YCo2BGe, (100) film, about 7 Å thick (on the ordered crystal's own axes), with Cu for the outermost Co; HSE12; electronic density of states near the Fermi level (within about 0.2 eV) 0.254 states/eV per atom
trigonal Ba3ScNb2O9 (No. 164), Cs-for-Ba substitution (site 2 of 2), 1 of 6 replaced; DFT-HSE06; substitution energy 2.32 eV
(10-10) trigonal HgBi2 surface (No. 164), 7.8 Å slab; DFT-HSE06 (remark: doubtful: it includes the strain energy of another functional's geometry); specific surface energy 0.37 J/m²
NaSmSe2 (R-3m), (11-20) surface, 8.4 Å film; DFT-PBEsol; specific surface energy 0.70 J/m²
monoclinic Mg2Nb2O7 (No. 12); SevenNet-0 (machine-learned potential); ΔHf -2.67 eV atom⁻¹
(001) cubic MgS2 surface (No. 205), 6.1 Å slab; LAK; conduction band minimum below the vacuum level 2.92 eV
(11-20) rhombohedral SrMnF6 surface (No. 166), 7.1 Å slab; r2SCAN+rVV10; net magnetization 0.38 Bohr magnetons per atom
tetragonal TaMoN (No. 129), Cr-for-Mo substitution, 1 of 8 replaced; DFT-HSE06; electronic density of states near the Fermi level (within about 0.4 eV) 0.229 states/eV per atom